{"compound": "ScCr2As2", "space_group": "P4/nmm", "method": "r2SCAN+rVV10", "volume per atom [Å^3/atom]": 17.4}
{"compound": "Tl9BiTe6", "space_group": "I4/m", "method": "r2SCAN+rVV10", "volume per atom [Å^3/atom]": 32.4}